First-principles data

Task: estimate the r2SCAN+rVV10 result for initially bare α-Al2O3(1-102), after replacing 0.8 O per nm² by S (1.22 nm² cell).
Answer: surface-modification-induced change in vacuum level relative to the electrostatic potential at the slab center 0.40 eV

Task: estimate the r2SCAN with HSE06 band edges result for interstitial P in MgAl2O4 spinel (Fd-3m) (in the growth that favours it most, with chemical potentials relative to the elements of 0 eV for P) (remark: a lower state may be missing; the guest may have taken a host atom's site; not converged with the cell's size; not checked against measurements).
Answer: ΔE_f(q = -3) with the Fermi energy at the VBM 24.56 eV

Q: What does HSE06 hybrid DFT give for an O vacancy holding one H in amorphous In-Ga-Sn oxide (In:Ga:Sn = 4:1:1) (11 sampled sites that can trap electrons, Fermi level at the conduction band minimum) (remark: a learned potential made the glass; not checked against measurements)?
A: The percentage of sites with q = +1 as the lowest-energy charge state is 100 %.

Q: What does transition-state theory on rev-vdW-DF2//r2SCAN+rVV10 give for the reaction SiF4(g) → SiF3* + F* (dissociative adsorption) at two neighbouring top atoms (bare C and bare C) on 4H-SiC(000-1), otherwise H-terminated (0.98 nm² supercell) (remark: r2SCAN+rVV10 missed its lab check on barriers; a barrierless path may exist; a lower path may exist; its electronic state is in doubt)?
A: The log₁₀ of the rate of crossing the barrier from the gas, per free site, in s⁻¹, at p = 1 Torr and T = 1100 °C is 2.2, the log₁₀ of the rate of crossing the barrier from the gas, per free site, in s⁻¹, at p = 1 Torr and T = 1350 °C is 2.4 and the log₁₀ of the rate of crossing the barrier from the gas, per free site, in s⁻¹, at p = 1 Torr and T = 1600 °C is 2.5.

Q: What does RPBE//rev-vdW-DF2 give for the reaction Ru(cymene)(tmm)* → Ru(cymene)* + tmm* on Ru(0001) precovered with 1.9 tmm per nm² (1.59 nm² cell, cymene: p-cymene, tmm: trimethylenemethane) (remark: only an estimate, as no saddle converged; the reactant is unbound in this method, so this means little)?
A: The activation barrier relative to the adsorbed reactant is 3.25 eV.

Q: What does rev-vdW-DF2 give for the band of the scissor of NH2 bonded to Ga (4 modes per cell) at the reacting site before the step N-H* + HfCl4 → N-HfCl3* + HCl on (NH2 + H)/GaN(10-10) at full coverage (one NH2 atop each surface Ga, one H atop each surface N) (1.0 nm² surface cell) (remark: not checked against measurements)?
A: The absolute IR intensity A per cell (E-field perpendicular to the surface) is 34 km/mol.

Task: estimate the r2SCAN+rVV10 result for the band of the Hf-N stretch of N bonded to two C and Hf (mixed with the rock of CH3 bonded to C; 2 modes per cell) at the reacting site after the step Si-H* + Hf(NEtMe)4 → Si-Hf(NEtMe)3* + HNEtMe on H/Si(111) at 1 ML coverage (one H atop each surface Si) (1.2 nm² surface cell) (remark: the product may have lower forms).
Answer: bond length averaged over the stretching bonds 2.011 Å, k_∥ (Cartesian, interatomic, along the bond) 19.7 eV/Å² and contrib. of named motion to band 33 %

Task: estimate the r2SCAN+rVV10 result for the etch step CH3Cl(g) → CH3 (on 1 As) + Cl (on 1 Ga) (CH3Cl breaking its C-Cl bond) on bare (110) surface of GaAs (cell area 1.35 nm²) (remark: charges from the smooth valence density).
Answer: combined Bader charge at the saddle point of the atoms originally in the gas phase -0.18 e and Σq_Bader (gas-derived atoms, products adsorbed) -0.78 e

Task: estimate the DD-PBE0 on HSE06 geometries result for Ca on Hf's site next to Ta on Hf's site in monoclinic HfO2 (P21/c) (charge 0, spin 1/2, about C1 symmetry, nucleus: Hf with 7 O at 1.97 to 2.38 Å, 2.11 Å from the atom with the most spin) (remark: this charge is never the stable one; the isotropic part lacks core polarization).
Answer: A_iso(¹⁷⁷Hf) -23.2 MHz and dipolar ¹⁷⁷Hf hyperfine coupling constant T (A∥ = a_iso + 2T) 1.64 MHz

Task: estimate the r2SCAN+rVV10 result for the etch step (*O)SiF3 + HF(g) → *OH + SiF4(g) (HF breaking the last Si-O back bond; once the site has reacted with 2 HF) on amorphous SiO2 with 4.1 F per nm² (at the Si that starts bonded to F at 1.56, F at 1.57, F at 1.57 and O at 1.60 Å, whose 1.60 Å bond breaks, 1.45 nm² cell) (remark: one patch of a glass that a learned potential made; one site of one small amorphous model; the surface is metastable, as it has a lower form).
Answer: change in zero-point energy from the adsorbed reactant to the transition state -0.06 eV, zero-point vibrational energy (ZPVE) contribution to the transition state energy relative to isolated reactants 0.01 eV, zero-point energy term in the adsorption energy of the pre-reaction complex 0.07 eV and zero-point energy correction to the reaction energy from separated reactants to separated products 0.07 eV

Task: estimate the r2SCAN with HSE06 band edges result for the Ru_i defect in luzonite Ga0.75Al0.25As (P-43m) (alloy with an ordered atomic arrangement) (remark: a lower state may be missing; such peaks were too low in GaN).
Answer: luminescence band maximum for radiative capture of an electron by the defect with charge +1 0.84 eV

Q: What does r2SCAN meta-GGA give for the 10 O atoms (those within 4 Å of the defect) at an O vacancy holding one H (charge -1; as H on metal; the missing O was bonded to 1 Ga and 2 Zn; nearest metals Ga at 1.7 Å, Zn at 2.0 Å, Zn at 2.3 Å, Zn at 2.8 Å and Ga at 3.6 Å) in amorphous Ga-Zn oxide (Ga:Zn = 1:1) (remark: not checked against measurements; a learned potential made the glass; it may ionize in a larger cell; metals trap two of the electrons; without the cell's charged background, about 0.2 eV higher per unit of positive charge)?
A: The mean initial-state chemical shift in O 1s binding energy with respect to the same sites in the defect-free host is 0.17 eV.

Q: What does rev-vdW-DF2 give for the reaction CuCl* + Al* → AlCl* + Cu* on Al/Cu-terminated θ-CuAl2(101)?
A: The Cu-Cl bond length in the transition state (breaking bond) is 3.17 Å, the length of the forming Cl-Al bond in the transition state is 3.15 Å, the ν_imag of the transition state (magnitude, slab frozen) is 51 cm-1, the net QTAIM charge on the adsorbate in the transition state is -1.50 e and the zero-point energy correction to the forward activation energy is -0.01 eV.

Q: What does r2SCAN on r2SCAN+rVV10 geometries give for reacted SiMe3Cl (split into C3H10OSi (with OH from the slab, with no bond to the surface) and Cl (on Zn)) on hydroxylated wurtzite ZnO(10-10) (OH_t 3.0 nm⁻², OH_br 3.0 nm⁻², H2O 3.0 nm⁻²) (adsorbed at a surface density of 0.75 × 10¹⁴ per cm²) (remark: other products may be lower)?
A: The ΔVL on adsorption with respect to the adsorbate-free substrate is 0.01 eV.

Task: estimate the DFT (PBEsol) result for Cu-for-Si substitution at the Ru(0001)/Si-terminated CoSi2(111) CSL interface (one solute atom per 0.86 nm², with Ru strained 2% and 2% to fit a 7:13 surface-cell match at 5.2° rotation) (remark: the same calculation in r2SCAN missed its lab check; an idealized interface, with no sites tried inside the Ru; the conductor would break within itself first).
Answer: effect of solute on work of separation, per solute atom, Rice-Wang (positive = cohesion-enhancing, negative = embrittling), Ru-side fracture surface carrying the solute 1.58 eV

Q: What does r2SCAN meta-GGA give for a Ga atom (bonded to 5 O; 3.90 Å from the defect) at interstitial H (charge -1; as H on metal; nearest metals Ga at 1.5 Å, Ga at 2.2 Å, Ga at 2.6 Å, Ga at 3.2 Å and Ga at 3.3 Å) in amorphous oxide of In and Ga in the atomic ratio 1:5 (remark: not checked against measurements; a learned potential made the glass; usually not the lowest form at this charge; without the cell's charged background, about 0.2 eV higher per unit of positive charge; with the core hole its sign may differ)?
A: The Ga 1s binding energy shift in the initial-state approximation, relative to the Ga mean in the pristine film is -0.04 eV and the Ga 1s binding energy shift in the initial-state approximation, relative to the same atom without the defect is -0.01 eV.